Calculated properties

trigonal LiSn₂Te₃(01-13) surface [#164] by r2SCAN+rVV10 → electron work function 4.64 eV
trigonal Ti₆C₅(0001) surface [#164] by GGA-PBEsol → electron work function 4.65 eV
Tb5AsSe5 [C2/m], (101) surface by r²SCAN → electron work function 3.13 eV
monoclinic Ti₁₁O₁₄(10-1) surface [#12] by r²SCAN → electron work function 2.39 eV
orthorhombic ThSc₄(130) surface [#65] by r²SCAN → electron work function 3.31 eV
orthorhombic Sc₂Si(210) surface [#62] by r2SCAN+rVV10 → electron work function 3.77 eV
orthorhombic HfGe(211) surface [#62] by r²SCAN → electron work function 3.90 eV
tetragonal NdMg₄Ga₂(211) surface [#136] by r²SCAN → electron work function 3.67 eV
layered perovskite Sr₂MoO₄(001) surface by r²SCAN → electron work function 1.68 eV
Ba4LaO5 [I4], (130) surface by r2SCAN+rVV10 → electron work function 2.78 eV
tetragonal Sc₄NiBi₂(110) surface [#140], spin-restricted by r²SCAN → electron work function 4.78 eV
AlB2-type TaB2 [P6/mmm], (11-22) surface by r²SCAN → electron work function 4.29 eV [expt.: TaB2 (P6/mmm): work function 4.09 eV (298 K)]